r2SCAN gives Brᵢ in RhSi (space group Pnma) (energetically most favorable site, Br dislodges Si and takes its place, 6 Rh and 4 Si around Br, host Si moved off regular sites) a closest Br-Rh contact of 2.51 angstrom, a closest Br-Si contact of 2.86 angstrom and a distance from Br to the nearest ideal Si lattice site (vacant) of 0.07 angstrom.